Computed values

Within GGA-PBEsol, the CsCl-type RuAl(110) / about 10 Å of melt-quenched Ti2ON / CsCl-type RuAl(110) junction (the lowest in energy of 3 small samples, listed from the bottom up, close-packed rows parallel) (remark: the same calculation in r2SCAN missed its lab check; a learned potential made the glass; the film is partly ordered) is found to have a rigid W_sep at the weakest rigid cut of 3.87 J m-2, a work of separation after relaxation at the weakest rigid cleavage plane of 1.86 J m-2, a rigid work of separation (between the lower RuAl and the Ti2ON) of 4.84 J/m² and a rigid work of separation (between the Ti2ON and the upper RuAl) of 5.16 J/m².

Within RPBE, fcc Cu(111) leads across roughly 5 Å of liquid-quenched TaN (the lowest in energy of 3 small samples, listed from the bottom up, close-packed rows parallel, the two leads aligned) (remark: the same calculation in r2SCAN missed its lab check; a learned potential made the glass; the film has reacted with the leads) is found to have a rigid W_sep at the weakest rigid cut of 1.98 J m-2, a work of separation after relaxation at the weakest rigid cleavage plane of 1.06 J m-2, a rigid work of separation between the lower Cu and the TaN of 2.64 J m-2 and a rigid work of adhesion of the TaN/top Cu interface of 1.98 J m-2.

the bcc Mo(110) / about 10 Å of melt-quenched Ta / bcc Mo(110) junction (the lowest in energy of 2 small samples, listed from the bottom up, close-packed rows parallel) was studied in RPBE (remark: the same calculation in r2SCAN missed its lab check; a learned potential made the glass; the film has at least partly crystallized), where its rigid W_sep at the weakest rigid cut equals 4.28 J m-2, its work of separation after relaxation at the weakest rigid cleavage plane equals 4.03 J m-2, its rigid work of separation (between the lower Mo and the Ta) equals 5.24 J/m² and its rigid work of separation (between the Ta and the upper Mo) equals 5.27 J/m².

the CsCl-type NiAl(110) / about 10 Å of melt-quenched Ti2ON / CsCl-type NiAl(110) junction (the lowest in energy of 3 small samples, listed from the bottom up, close-packed rows parallel) was studied in GGA-PBEsol (remark: the same calculation in r2SCAN missed its lab check; a learned potential made the glass), where its rigid W_sep at the weakest rigid cut equals 3.07 J m-2, its work of separation after relaxation at the weakest rigid cleavage plane equals 2.45 J m-2, its rigid work of separation (between the lower NiAl and the Ti2ON) equals 3.05 J/m² and its rigid work of separation (between the Ti2ON and the upper NiAl) equals 3.07 J/m².

the bcc Mo(110)/melt-quenched TiN/bcc Mo(110) junction with a TiN thickness of about 15 Å (the lowest in energy of 3 small samples, listed from the bottom up, close-packed rows parallel) was studied in RPBE (remark: the same calculation in r2SCAN missed its lab check; a learned potential made the glass), where its rigid W_sep at the weakest rigid cut equals 3.75 J m-2, its work of separation after relaxation at the weakest rigid cleavage plane equals 2.78 J m-2, its rigid work of separation between the lower Mo and the TiN equals 3.84 J m-2 and its rigid work of adhesion of the TiN/top Mo interface equals 4.91 J m-2.

Within GGA-PBEsol, the Si-terminated fluorite NiSi2(111) / about 10 Å of melt-quenched TiN / Si-terminated fluorite NiSi2(111) junction (the lowest in energy of 3 small samples, listed from the bottom up, close-packed rows parallel, the two leads twinned) (remark: the same calculation in r2SCAN missed its lab check; a learned potential made the glass) is found to have a rigid W_sep at the weakest rigid cut of 2.58 J m-2, a work of separation after relaxation at the weakest rigid cleavage plane of 2.35 J m-2, a rigid work of separation (between the lower NiSi2 and the TiN) of 2.86 J/m² and a rigid work of separation (between the TiN and the upper NiSi2) of 3.14 J/m².

the bcc Mo(110) / about 10 Å of melt-quenched W2B / bcc Mo(110) junction (the lowest in energy of 3 small samples, listed from the bottom up, close-packed rows parallel) was studied in r²SCAN (remark: this method missed its lab check; a learned potential made the glass), where its rigid W_sep at the weakest rigid cut equals 6.06 J m-2, its work of separation after relaxation at the weakest rigid cleavage plane equals 5.61 J m-2, its rigid work of separation between the lower Mo and the W2B equals 6.02 J m-2 and its rigid work of adhesion of the W2B/top Mo interface equals 6.66 J m-2.

the hcp Ru(0001) / about 4 Å of melt-quenched TiO / hcp Ru(0001) junction (mean of 3 small samples, listed from the bottom up, close-packed rows parallel) was studied in r²SCAN (remark: this method missed its lab check; a learned potential made the glass), where its rigid W_sep at the weakest rigid cut equals 3.48 J m-2 and its work of separation after relaxation at the weakest rigid cleavage plane equals 1.32 J m-2.

Within GGA-PBEsol, the C11b MoSi2(110) / about 10 Å of melt-quenched TiN / C11b MoSi2(110) junction (the lowest in energy of 3 small samples, listed from the bottom up, close-packed rows parallel) (remark: the same calculation in r2SCAN missed its lab check; a learned potential made the glass) is found to have a rigid W_sep at the weakest rigid cut of 2.95 J m-2, a work of separation after relaxation at the weakest rigid cleavage plane of 1.75 J m-2, a rigid work of separation (between the lower MoSi2 and the TiN) of 3.76 J/m² and a rigid work of separation (between the TiN and the upper MoSi2) of 2.95 J/m².